Computed values

Compound	Symmetry	System	Method	Remark	Result	experiment
MoSeTe	P$\bar{6}$m2	-	DFT-LDA	-	bulk modulus K 49 GPa	-
HfZr$_2$CN$_2$	Fmm2	-	GGA-PBEsol	doubtful: the k-mesh, or the interpolation on it, may be too coarse	density of electronic states g(E) within roughly 0.4 eV on either side of the Fermi level 0.245 states/eV per atom	-
elemental selenium	P3$_1$21	-	PBE+D3(BJ)	-	bulk modulus K 27 GPa	bulk modulus = 9.1 GPa (hexagonal, 298 K)
(11$\bar{2}$0)-oriented InGaAsSb surface	R3m	film 6.6 angstroms in thickness	DFT-LDA	doubtful: it includes the strain energy of another functional's geometry	γ$_{surf}$ 0.6 J/m^2	-
SnGe$_7$	Cm	substitutional As impurity at the Sn site, sublattice concentration 1/4	r²SCAN	doubtful: it includes the strain energy of another functional's geometry	substitution energy 0.1 eV	-
γ-indium(II) selenide	-	-	DFT-LDA	doubtful: the gap is so narrow that the bands may be crossed or inverted	calculated band gap 0.1 eV	band gap = 1.25 eV (γ, single crystal, 298 K, PL peak energy, exfoliated multilayer flake about 20 nm thick, photoluminescence)
(11$\bar{2}$0)-oriented CdHgSSe surface	P3m1	film 6.3 angstroms in thickness	DFT-LDA	-	CBM depth below vacuum 4.5 eV	-
(100)-oriented LaTi$_2$TaO$_8$ surface	I$\bar{4}$m2	film 10.6 angstroms in thickness	r²SCAN	-	CBM depth below vacuum 3.9 eV	-
zirconium titanate	Pmc2$_1$	neutral O-site vacancy (next to 2 Zr), 24-atom cell, μ$_i$ = μ$_i$(pure element)	GGA-PBE	doubtful: it includes the strain energy of another functional's geometry	formation energy 6.2 eV	-
(100)-oriented LiCuBr$_2$ surface	Pmn2$_1$	film 6.0 angstroms in thickness	GGA-PBEsol	-	avg. NN distance r$_{NN}$ 2.403 Å; slab thickness between the outermost nuclei 4.517 Å; shortest nearest-neighbor distance 2.343 Å	-
GeSi$_3$O$_8$	Cmmm	substitutional Ga impurity at the Si site (site 1 of 2), sublattice concentration 1/6	GGA-PBEsol	-	substitution energy 4.5 eV	-
(010)-oriented NbMo surface	Cmmm	film 13.6 angstroms in thickness	GGA-PBEsol	-	density of electronic states g(E) within roughly 0.2 eV on either side of the Fermi level 0.780 states/eV per atom	-